{"formula": "AgIn5Se8", "sg": "P-42m", "xc": "r²SCAN+rVV10", "κ_ph,a (300 K, r2SCAN BTE) [W/(m K)]": 2.34, "phonon thermal conductivity along b at 300 K from r²SCAN Boltzmann transport calculations [W/(m K)]": 2.34, "c-axis κ_lat at 300 K from first-principles Boltzmann transport (r²SCAN) [W/(m K)]": 0.90, "Λ at κ_cum/κ_L = 0.5 (r2SCAN phonon BTE, 300 K) [nm]": 21.8, "Tr(κ_L)/3 of the isotopically pure material at 300 K (BTE, r2SCAN functional) [W/(m K)]": 1.88, "Γ_4ph/Γ_total of heat-carrying phonons at 300 K (r2SCAN, BTE) [%]": 22.5}